DFT results

| formula | symmetry | method | result | experimental value |
|---|---|---|---|---|
| KSi2N3 | P21/c | DFT-HSE06 | calculated direct band gap 4.50 eV; D_calc 3.21 g/cm^3; decomposition energy ΔE_d (compound minus competing phases) 137 meV per atom | - |
| B2 PdAl | - | DFT-PBEsol | D_calc 7.87 g/cm^3; Fermi-level density of states 0.31 per eV per atom | density = 7.812 g/cm³ (cubic, phase stable above 1128 K, X-ray) |
| ordered Cd0.5Zn0.5PS3 | C2 | r2SCAN+rVV10 | hole effective mass in the heaviest direction 5.407 mₑ; separation ΔE between the top valence band and the next lower band at the hole band edge 0.62 eV | - |
| AgAlSn2P4 | I-4 | DFT-HSE06 | calculated band gap 1.25 eV | - |